Calculated properties

Task: estimate the EAM (force field) result for trigonal Fe8W3Ti [P3m1, no. 156].
Answer: shear modulus (Hill average) 96.13 GPa, Young's modulus (Hill average) 253.4 GPa, elastic constant C11 373.5 GPa, elastic constant C12 164.8 GPa, elastic constant C13 161.2 GPa and elastic constant C33 368.0 GPa

Task: estimate the PBE+D3(BJ) result for a 2D form of monoclinic SnTaTe4 [P2/m, no. 10] (1 layer thick).
Answer: cleavage energy 0.51 J/m²

Q: What does PBE give for B2 cobalt aluminide?
A: The lattice constant a is 2.851 Å, the density is 6.156 g/cm³, the mean distance to the nearest neighbour is 2.469 Å and the mean distance from Al to its 8 nearest neighbours is 2.469 Å.
Measurements on it find a = 2.85 Å (CsCl type) and a density of 6.1 g/cm³.

Task: estimate the PBEsol+U result for a neutral interstitial O atom in hexagonal molybdenum mononitride [P63/mmc, no. 194] (32 atoms per supercell).
Answer: density of states within about 0.4 eV of the Fermi level 0.328 states/eV per atom

Q: What does PET-MAD-S 1.6+D3(BJ) (machine-learned potential) give for a Ge atom occupying a Sb lattice site in cubic AgRbCsSbCl6 [F-43m, no. 216] (sublattice concentration 1/4)?
A: The substitution energy is 0.10 eV.

Q: What does WC give for a (10-10)-oriented trigonal Mo2Nb surface [P-3m1, no. 164] (t_film = 11.6 Å)?
A: The work function is 4.07 eV.

Task: estimate the r²SCAN+rVV10 result for a neutral C vacancy in rock-salt TiC [Fm-3m] (32-atom cell).
Answer: density of states within about 0.4 eV of the Fermi level 0.204 states/eV per atom

Task: estimate the rigid-ion Morse (force field) result for a (11-20)-oriented rhombohedral scandium aluminate surface [R3c, no. 161] (t_film = 5.1 Å).
Answer: surface energy 2.04 J/m²